Calculated properties

| formula | case | theory | remark | result |
|---|---|---|---|---|
| amorphous In-Ga-Zn oxide (In:Ga:Zn = 2:3:1) | Ga atom (bonded to 4 O; 3.56 Å from the defect) at an O vacancy (charge 0; the missing O was bonded to 1 In and 2 Ga; nearest metals In at 1.4 Å, Ga at 2.0 Å, Ga at 2.5 Å, Zn at 3.5 Å and Ga at 3.5 Å) | DFT-r2SCAN | such values missed their lab check; a learned potential made the glass | NQCC C_Q for Ga-71 7.4 MHz; asymmetry parameter η of the electric field gradient tensor 0.65 |
| a-In-Ga-O (cation ratio In:Ga = 3:1) | Ga atom (bonded to 4 O at 1.81 to 1.91 Å), defect-free, quenched sample 1 | LAK on r2SCAN geometries | such values missed their lab check; a learned potential made the glass | NQCC C_Q for Ga-71 -14.2 MHz |
| low-density a-InGaZnO4 (ρ = 4.75 g/cm³) | Ga atom (bonded to 4 O at 1.81 to 1.95 Å) (the higher in coupling of 2 such), defect-free, quenched sample 4 | r2SCAN with semicore states | such values missed their lab check; a learned potential made the glass | NQCC C_Q for Ga-71 26.1 MHz |
| amorphous In-Ga-Zn oxide (In:Ga:Zn = 10:1:1) | Ga atom (bonded to 6 O at 1.97 to 2.05 Å), defect-free, quenched sample 3 | HSE06 on r2SCAN geometries | such values missed their lab check; a learned potential made the glass | NQCC C_Q for Ga-71 -11.6 MHz |
| amorphous In-Ga-Zn-O (In:Ga:Zn = 1:3:2) | Ga atom (bonded to 4 O; 2.67 Å from the defect) at an O vacancy holding two H (charge +2; as one H on metal and a hydroxyl; the missing O was bonded to 2 In and 1 Ga; nearest metals Ga at 1.9 Å, In at 2.1 Å, In at 2.2 Å, Ga at 3.2 Å and Ga at 3.2 Å) | LAK on r2SCAN geometries | such values missed their lab check; a learned potential made the glass | NQCC C_Q for Ga-71 18.0 MHz |
| amorphous In-Ga-Zn oxide (In:Ga:Zn = 1:1:4) | Ga atom (bonded to 4 O; 2.72 Å from the defect) at an O vacancy holding two H (charge 0; as two H on metals; the missing O was bonded to 1 In and 3 Zn; nearest metals Zn at 1.9 Å, Zn at 2.1 Å, Zn at 2.3 Å, In at 2.6 Å and Zn at 3.1 Å) | HSE06 on r2SCAN geometries | such values missed their lab check; a learned potential made the glass | NQCC C_Q for Ga-71 13.8 MHz |
| a-In-Ga-O (cation ratio In:Ga = 1:5) | Ga atom (bonded to 4 O; 3.64 Å from the defect) at an O vacancy holding two H (charge +2; as one H on metal and a hydroxyl; the missing O was bonded to 3 Ga; nearest metals Ga at 2.0 Å, Ga at 2.2 Å, Ga at 2.6 Å, Ga at 3.2 Å and Ga at 3.4 Å) | HSE06 on r2SCAN geometries | such values missed their lab check; a learned potential made the glass | NQCC C_Q for Ga-71 13.1 MHz |
| amorphous Ga2O3 (a-Ga2O3) | Ga atom (bonded to 4 O; 3.96 Å from the defect) at an O vacancy (charge +2; the missing O was bonded to 3 Ga; nearest metals Ga at 1.9 Å, Ga at 2.0 Å, Ga at 2.1 Å, Ga at 2.7 Å and Ga at 2.9 Å) | HSE06 on r2SCAN geometries | such values missed their lab check; a learned potential made the glass | NQCC C_Q for Ga-71 -21.0 MHz |
| a-Ga-Zn-O (cation ratio Ga:Zn = 1:2) | Ga atom (bonded to 4 O; 3.89 Å from the defect) at an O vacancy holding two H (charge +2; as one H on metal and a hydroxyl; the missing O was bonded to 1 Ga and 3 Zn; nearest metals Ga at 1.9 Å, Zn at 1.9 Å, Zn at 2.1 Å, Zn at 2.8 Å and Zn at 3.3 Å) | DFT-r2SCAN | such values missed their lab check; a learned potential made the glass; the sign means little, as η is near 1 | NQCC C_Q for Ga-71 -16.2 MHz; asymmetry parameter η of the electric field gradient tensor 0.99 |
| amorphous In-Ga-Zn oxide (In:Ga:Zn = 4:2:3) | Ga atom (bonded to 4 O; 2.99 Å from the defect) at an O vacancy holding one H (charge -1; as H on metal; the missing O was bonded to 3 In; nearest metals In at 1.7 Å, In at 2.1 Å, In at 2.3 Å, Ga at 3.0 Å and Zn at 3.1 Å) | HSE06 on r2SCAN geometries | such values missed their lab check; a learned potential made the glass; it may ionize in a larger cell; metals trap two of the electrons, and in HSE06 such forms are almost never as stable as charge +1 | NQCC C_Q for Ga-71 6.9 MHz |
| amorphous In-Ga-Zn-O (In:Ga:Zn = 3:1:1) | Ga atom (bonded to 4 O at 1.80 to 1.89 Å), defect-free, quenched sample 4 | DFT-r2SCAN | such values missed their lab check; a learned potential made the glass | NQCC C_Q for Ga-71 -24.1 MHz; asymmetry parameter η of the electric field gradient tensor 0.86 |
| a-In-Ga-O (cation ratio In:Ga = 1:1) | Ga atom (bonded to 4 O at 1.81 to 1.85 Å), defect-free, quenched sample 4 | DFT-r2SCAN | such values missed their lab check; a learned potential made the glass | NQCC C_Q for Ga-71 12.8 MHz; asymmetry parameter η of the electric field gradient tensor 0.34 |
| a-Ga-Zn-O (cation ratio Ga:Zn = 5:1) | Ga atom (bonded to 4 O; 3.42 Å from the defect) at an O vacancy holding one H (charge -1; as H on metal; the missing O was bonded to 3 Ga; nearest metals Ga at 1.3 Å, Ga at 2.0 Å, Ga at 2.4 Å, Ga at 3.0 Å and Ga at 3.5 Å) | LAK on r2SCAN geometries | such values missed their lab check; a learned potential made the glass; metals trap two of the electrons, and in HSE06 such forms are almost never as stable as charge +1 | NQCC C_Q for Ga-71 41.9 MHz |
| amorphous In-Ga-Zn-O (In:Ga:Zn = 2:1:1) | Ga atom (bonded to 5 O; 3.93 Å from the defect) at an O vacancy (charge 0; the missing O was bonded to 2 In, 1 Ga and 1 Zn; nearest metals Zn at 1.4 Å, In at 2.3 Å, In at 2.4 Å, Ga at 2.4 Å and Zn at 3.5 Å) | HSE06 on r2SCAN geometries | such values missed their lab check; a learned potential made the glass; it may ionize in a larger cell | NQCC C_Q for Ga-71 13.5 MHz |
| amorphous In-Ga-Zn-O (In:Ga:Zn = 1:4:1) | Ga atom (bonded to 4 O; 3.71 Å from the defect) at interstitial H (charge -1; as a hydroxyl; nearest metals Ga at 2.6 Å, In at 2.7 Å, In at 2.8 Å, In at 2.9 Å and Zn at 2.9 Å) | HSE06 on r2SCAN geometries | such values missed their lab check; a learned potential made the glass; metals trap two of the electrons, and in HSE06 such forms are almost never as stable as charge +1; includes a lasting rearrangement of the glass | NQCC C_Q for Ga-71 -18.2 MHz |
| amorphous In-Ga-Zn oxide (In:Ga:Zn = 2:1:2) | Ga atom (bonded to 4 O; 3.39 Å from the defect) at an O vacancy holding one H (charge -1; as H on metal; the missing O was bonded to 3 In and 1 Ga; nearest metals Ga at 1.6 Å, In at 2.2 Å, In at 2.4 Å, In at 2.5 Å and Ga at 3.4 Å) | DFT-r2SCAN | such values missed their lab check; a learned potential made the glass; the structure isn't a minimum in HSE06; it may ionize in a larger cell; metals trap two of the electrons, and in HSE06 such forms are almost never as stable as charge +1; the sign means little, as η is near 1 | NQCC C_Q for Ga-71 -16.8 MHz; asymmetry parameter η of the electric field gradient tensor 0.99 |
| amorphous In-Ga-Zn-O (In:Ga:Zn = 1:2:1) | Ga atom (bonded to 4 O; 3.18 Å from the defect) at interstitial H (charge +1; as a hydroxyl; nearest metals Ga at 2.3 Å, Zn at 2.4 Å, Ga at 2.5 Å, Zn at 2.7 Å and Ga at 2.9 Å) | LAK on r2SCAN geometries | such values missed their lab check; a learned potential made the glass | NQCC C_Q for Ga-71 -24.7 MHz |
| amorphous In-Ga-Zn-O (In:Ga:Zn = 3:2:1) | Ga atom (bonded to 4 O; 3.00 Å from the defect) at an O vacancy holding one H (charge -1; as H on metal; the missing O was bonded to 2 In and 2 Ga; nearest metals Ga at 2.0 Å, In at 2.1 Å, In at 2.2 Å, Ga at 2.2 Å and In at 3.5 Å) | HSE06 on r2SCAN geometries | such values missed their lab check; a learned potential made the glass; metals trap two of the electrons, and in HSE06 such forms are almost never as stable as charge +1 | NQCC C_Q for Ga-71 -15.1 MHz |
| amorphous In-Ga-Zn-O (In:Ga:Zn = 3:1:2) | Ga atom (with a share of the trapped electrons; neighbours O at 1.88, 1.88 and 1.94 Å; nearest metal In at 2.84 Å; 1.5 Å from the defect) at an O vacancy (charge 0; the missing O was bonded to 2 In and 1 Ga; nearest metals Ga at 1.5 Å, In at 1.8 Å, In at 2.5 Å, Ga at 3.4 Å and Zn at 3.5 Å) | HSE06 on r2SCAN geometries | such values missed their lab check; a learned potential made the glass | NQCC C_Q for Ga-71 -9.9 MHz; asymmetry parameter η of the electric field gradient tensor 0.37 |
| amorphous In-Ga-Zn oxide (In:Ga:Zn = 2:2:1) | Ga atom (bonded to 4 O at 1.81 to 1.88 Å), defect-free, quenched sample 2 | LAK on r2SCAN geometries | such values missed their lab check; a learned potential made the glass | NQCC C_Q for Ga-71 11.0 MHz |
| a-Ga-Zn-O (cation ratio Ga:Zn = 1:1) | Ga atom (with a share of the trapped electrons; neighbours O at 1.88, 1.91 and 2.00 Å; nearest metal Zn at 2.38 Å; 1.34 Å from the defect) at an O vacancy holding one H (charge -1; as H on metal; the missing O was bonded to 2 Ga and 2 Zn; nearest metals Ga at 1.3 Å, Zn at 1.8 Å, Zn at 2.1 Å, Zn at 3.2 Å and Zn at 3.4 Å) | HSE06 on r2SCAN geometries | such values missed their lab check; a learned potential made the glass; metals trap two of the electrons, and in HSE06 such forms are almost never as stable as charge +1 | NQCC C_Q for Ga-71 -27.6 MHz; asymmetry parameter η of the electric field gradient tensor 0.52 |
| amorphous In-Ga-Zn oxide (In:Ga:Zn = 1:3:6) | Ga atom (bonded to 4 O; 3.65 Å from the defect) at an O vacancy (charge 0; the missing O was bonded to 1 Ga and 3 Zn; nearest metals Zn at 1.5 Å, Ga at 1.5 Å, Zn at 2.0 Å, Zn at 2.3 Å and Zn at 3.4 Å) | DFT-r2SCAN | such values missed their lab check; a learned potential made the glass | NQCC C_Q for Ga-71 -15.1 MHz; asymmetry parameter η of the electric field gradient tensor 0.41 |
| a-Ga-Zn-O (cation ratio Ga:Zn = 2:1) | Ga atom (bonded to 4 O; 3.52 Å from the defect) at an O vacancy holding one H (charge +1; as H on metal; the missing O was bonded to 2 Ga and 1 Zn; nearest metals Ga at 1.8 Å, Zn at 2.0 Å, Ga at 2.5 Å, Zn at 3.1 Å and Ga at 3.3 Å) | LAK on r2SCAN geometries | such values missed their lab check; a learned potential made the glass | NQCC C_Q for Ga-71 18.6 MHz |